Calculated properties

[HSE06] IrPt3 [Pmmm]: electronic density of states near the Fermi level (within about 0.2 eV) = 0.932 states/eV per atom, mean Fermi velocity ⟨vF⟩ = 3.748 10⁵ m/s
[PBEsol] CoCuIn3 [P3m1], +3% biaxial strain in the (11-20) plane: electronic density of states near the Fermi level (within about 0.2 eV) = 0.395 states/eV per atom, isotropically averaged Drude plasma energy = 4.197 eV, ρ × λ (directional average) = 16.65 10⁻¹⁶ Ω m², energy relative to the unstrained structure = 15.97 meV atom⁻¹, ⟨σ∥⟩ (tension positive) = 4.485 GPa
[HSE06] LuZnGa2 [P4/mmm]: electronic density of states near the Fermi level (within about 0.2 eV) = 0.212 states/eV per atom, mean Fermi velocity ⟨vF⟩ = 11.22 10⁵ m/s, VRH shear modulus G = 57.93 GPa, VRH Young's modulus = 138.6 GPa, single-crystal elastic constant C11 = 141.4 GPa, single-crystal elastic constant C12 = 40.84 GPa
[PBEsol] Cr6AlGe [Pm-3]: electronic density of states near the Fermi level (within about 0.2 eV) = 0.713 states/eV per atom, VRH shear modulus G = 143.5 GPa, VRH Young's modulus = 358.8 GPa, single-crystal elastic constant C11 = 465.6 GPa, single-crystal elastic constant C12 = 126.4 GPa, single-crystal elastic constant C44 = 128.3 GPa
[r²SCAN+D3(BJ)] W2P3 [P63/mmc]: electronic density of states near the Fermi level (within about 0.2 eV) = 0.725 states/eV per atom
[r²SCAN+rVV10] YZn2Al2 [I4/mmm]: electronic density of states near the Fermi level (within about 0.2 eV) = 0.256 states/eV per atom
[HSEsol] Ir2TiAl4 [R-3m], on the lattice of Ir2CuAl4: electronic density of states near the Fermi level (within about 0.2 eV) = 0.216 states/eV per atom
[PBEsol] Rh3PtAl4 [Pmmm], at 1.5 GPa: electronic density of states near the Fermi level (within about 0.2 eV) = 0.268 states/eV per atom
[HSE06] Mo2W7 [P-3m1]: electronic density of states near the Fermi level (within about 0.2 eV) = 0.300 states/eV per atom
[HSE06] Mo2IrRh [P4/mmm], +2.4% biaxial strain in the (001) plane: electronic density of states near the Fermi level (within about 0.2 eV) = 0.401 states/eV per atom, mean Fermi velocity ⟨vF⟩ = 8.448 10⁵ m/s, energy relative to the unstrained structure = 30.39 meV atom⁻¹, ⟨σ∥⟩ (tension positive) = 13.57 GPa
[PBEsol] V5Al [Cmmm]: electronic density of states near the Fermi level (within about 0.2 eV) = 0.978 states/eV per atom, VRH shear modulus G = 63.76 GPa, VRH Young's modulus = 170.9 GPa, polycrystalline Poisson's ratio ν (Hill average) = 0.340, speed of sound (longitudinal, polycrystalline) = 6.701 km/s, transverse elastic wave velocity in the polycrystal = 3.298 km/s
[rev-vdW-DF2] 1T-PdSe2, -1% uniaxial strain along [0001]: electronic density of states near the Fermi level (within about 0.2 eV) = 0.421 states/eV per atom, mean Fermi velocity ⟨vF⟩ = 5.408 10⁵ m/s, energy relative to the unstrained structure = 0.332 meV atom⁻¹, uniaxial normal stress (compression negative) = -0.479 GPa
[LDA] Sc3Ru2Ga [P4/mmm]: electronic density of states near the Fermi level (within about 0.2 eV) = 0.510 states/eV per atom
[LDA] L12 Fe3Ga: electronic density of states near the Fermi level (within about 0.2 eV) = 0.472 states/eV per atom, mean Fermi velocity ⟨vF⟩ = 2.923 10⁵ m/s, spin polarization near the Fermi level = -28.23 %, largest atomic spin magnetic moment = 2.355 μB [measured: Fe3Ga (Fm-3m): ordered moment 2.18 μB (for Fe, 298 K, site D)]
[PBEsol] Sr2PtNi3 [R-3m]: electronic density of states near the Fermi level (within about 0.2 eV) = 0.847 states/eV per atom, VRH shear modulus G = 41.64 GPa, VRH Young's modulus = 109.8 GPa, single-crystal elastic constant C11 = 153.6 GPa, single-crystal elastic constant C12 = 70.80 GPa, single-crystal elastic constant C13 = 73.06 GPa
[HSE06] SrPdAu4 [P-6m2]: electronic density of states near the Fermi level (within about 0.2 eV) = 0.262 states/eV per atom, VRH shear modulus G = 39.38 GPa, VRH Young's modulus = 104.7 GPa, single-crystal elastic constant C11 = 152.1 GPa, single-crystal elastic constant C12 = 71.64 GPa, single-crystal elastic constant C13 = 72.09 GPa